| crystal | functional | C-C distance in the transition state (breaking bond) [Å] | magnitude of the transition state's imaginary frequency (rigid slab) [cm-1] | net Bader charge on the adsorbate in the transition state [e] | zero-point correction to the forward barrier [eV] |
|---|---|---|---|---|---|
| the reaction cyclo[C(C(C)(CH2))CHCC(C)CHCH]* → CH2C(C)C(CHC)CHCHCC* on Ru(10-11) | rev-vdW-DF2 | 1.89 | 483 | -1.92 | -0.09 |
| CH₃C(C)O(a) → CH₃CO(a) + C(a) on the iridium (111) surface | rev-vdW-DF2 | 1.96 | 340 | -0.61 | -0.04 |
| cyclo[C(C)CCHCHCH](ads) → CCHCHCHCC(ads) on Rh(111) | rev-vdW-DF2 | 1.94 | 373 | -0.59 | -0.06 |
| the reaction CH3C(CH2)(CH3)N* → CH3C(CH3)N* + CH2* on Mo(321) | rev-vdW-DF2 | 2.11 | 311 | -1.43 | -0.09 |